DFT results

With DFT (PBEsol), we obtain for AcAlTe2 (P21/m) (remark: doubtful) a static relative permittivity of 30.0. With Stillinger-Weber (force field), we obtain for CdHgZnSe3 (Cm) a G_VRH of 25.26 GPa, an E_VRH of 66.07 GPa, a highest zone-center phonon frequency of the computed cell of 313.1 cm⁻¹, a mixing enthalpy with respect to P3m1 Hg2ZnSe3 and P3m1 Cd2ZnSe3 of 0.132 meV atom⁻¹, a νH of 0.308 and a longitudinal acoustic velocity (polycrystalline average) of 3.729 km/s. With HSE06 hybrid DFT, we obtain for TiAlRu2 (C2/m) an atomic volume of 13.6 Å³/atom. With HSE06 hybrid DFT, we obtain for NbCuAl (P63/mmc) (remark: doubtful: it includes the strain energy of another functional's geometry) a ΔHf of -0.20 eV per atom.